Computed values

* NaMn2AsS [No. 99], double counting: following, kelvin: 600: PBEsol+DMFT at 600 K, paramagnetic DMFT bandgap E_g in the PM phase 1.4 eV, largest dynamically screened local magnetic moment along a single axis in the paramagnetic phase (DMFT) 4.6 μB, maximum root-mean-square z component of the instantaneous local moment in DMFT 4.65 μB
* Fe2CrCl6 [No. 58]: r2SCAN+U ρ 3.19 g/cm^3, energy relative to competing phases 34 meV/atom